First-principles data

Al2O3 (amorphous, 7.2 surface F per nm²), surface Al atom (bonded to 2 F and 2 O, and to Cl of the adsorbate; 0.1 Å below the adsorbate-free surface's top heavy atom) beside intact adsorbed BCl3, surface concentration Γ = 0.90 nm⁻² by r²SCAN on r²SCAN+rVV10 geometries (remark: one small patch, and a learned potential made the glass; the surface is metastable, as it has a lower form; partly dissociated, with a bond stretched by over 18%; at best metastable, as a reacted form is lower; a bond of the surface opens) -> Bader charge of Al (ground state) 2.50 e, Bader charge of Al (with the core hole, counting its charge) 2.94 e